First-principles data

orthorhombic SnPtS2Te2 (space group Imm2), -1% [010] uniaxial strain | PBEsol | volume 25.5 Å³ per atom
rhombohedral barium oxide (Ba4O3) (space group R-3m) | MACE-MPA-0 (machine-learned potential) (remark: without LO-TO splitting) | highest Γ-point phonon frequency 276 cm^-1
monoclinic Ag-In-Sn compound Ag8InSn2 (space group C2/m) | r²SCAN | E_form 0.03 eV atom⁻¹
rhombohedral zinc manganese titanium oxide (ZnMn2TiO6) (space group R3) | HSE06 | cell length a 5.027 Å | c lattice constant 14.07 Å | density ρ 5.162 g cm⁻³ | ⟨dNN⟩ 1.912 Å | smallest first-neighbour distance of manganese 1.877 Å | distance from Mn to its farthest first-shell neighbor 2.269 Å
cubic Ta-Ti compound TaTi2 (space group Fd-3m) | rMS-RPBEl | net magnetization 0.70 μB per atom
In3Al2P3As2 (space group R3m), -3.6% biaxial strain in the (0001) plane | N12 | average electron effective mass 0.09 m0
rhombohedral carbon diselenide (space group R-3c), under 1 GPa | LDA | calculated band-gap energy 1.47 eV
monoclinic manganese tin selenide (MnSnSe4) (space group P2/m), ↑↓↑↓ spin order | r²SCAN+rVV10 | net magnetization 0.00 μB per atom
trigonal Ta-Ru-Co compound Ta2Ru7Co (space group P3m1) | PBEsol | E_form 0.07 eV atom⁻¹
W3MoO12 (space group Pmm2), -0.5% biaxial strain in the (010) plane | PBEsol | volume 13.9 Å³ per atom
monoclinic ordered Hf2.5Ti1.5Mo3 (space group Pm) | r²SCAN | E_form 0.06 eV atom⁻¹
trigonal ordered Ga0.5Al0.5As (space group P3m1) | HSE06 | calculated band-gap energy 1.62 eV
orthorhombic HfTi2GeO8 (space group Cmmm) | HSE06 | calculated band-gap energy 3.45 eV
orthorhombic Ba3SSe2 (space group Immm), [001]–[100] shear strain: +1.5% | GLLB-SC | calculated band-gap energy 4.11 eV
orthorhombic sodium indium chloride (NaIn2Cl3) (space group Immm) | HISS+SOC | calculated Eg^dir 2.526 eV
SrPbCl6 (space group R-3) | r²SCAN (remark: doubtful) | hole conductivity effective mass (directional harmonic mean) 6.744 m0
TiPdPb (space group F-43m) | SOGGA11-X | calculated band-gap energy 1.79 eV
Ta8Sb (space group I4/mmm) | LDA | volume 17.6 Å³ per atom
KNaMnH6 (space group P42/mmc) | DSH | calculated band-gap energy 4.69 eV
V5Se2 (space group I4/mmm), +3% shear strain between [100] and [001] | r²SCAN+D3(BJ) | DOS within ~0.2 eV of EF 0.821 states/eV per atom | E_strain -0.147 meV atom⁻¹ | σ_shear 0.185 GPa
trigonal Cu-Al compound Cu2Al3 (space group P-3m1), under biaxial strain of +1.6% in the (10-10) plane | PET-OMat-S (machine-learned potential) | E_strain 3.646 meV atom⁻¹ | mean biaxial stress (tension positive) 2.443 GPa
tetragonal W-Ni compound WNi8 (space group I4/mmm) | N12 | DOS within ~0.2 eV of EF 1.123 states/eV per atom
MoNi9As2 (space group P4/mmm) | MACE-MPA-0 (machine-learned potential) | volume 11.8 Å³ per atom
monoclinic strontium manganese oxide (Sr2MnO3) (space group C2/c), +2% biaxial strain in (001), no Poisson relaxation | r²SCAN (remark: not the ground state) | net magnetization 0.83 μB per atom